Calculated properties

Formula & Symmetry & System & Method & Theoretical band gap [eV] \\
\hline
potassium tin sulfide K$_4$SnS$_4$ & P$\bar{4}$3m, cubic & - & PBE0@PBE & 3.72 \\
RbAsF$_6$ & R$\bar{3}$, rhombohedral & - & HSE06 & 7.69 \\
Sb$_2$SSeI$_2$ & P2$_1$/m, monoclinic & -2.4% uniaxial strain along [001] & PBE+D3(BJ) & 1.29 \\
W2SSe3 & P3m1 & -1.5% uniaxial strain along [1-100] & HSE06@PBE & 1.23 \\